Calculated properties

hybrid DFT (HSE06) predicts that an O vacancy near the interface of SiO2 on Si3N4 (0.4 Å into the amorphous SiO2 from interface 1, at a site bonded to 2 Si) (remark: one site in one model; a metastable level; not converged with the cell's size; this method missed its lab check; includes rebonding) has a vertical trap level E_T − E_V(a-Si₃N₄) for charge +2 → +1 of 3.20 eV, a lattice relaxation energy following the vertical +2 → +1 transition of 3.01 eV and a configuration coordinate displacement ΔQ for the +2/+1 transition of 10.6 amu^½ Å.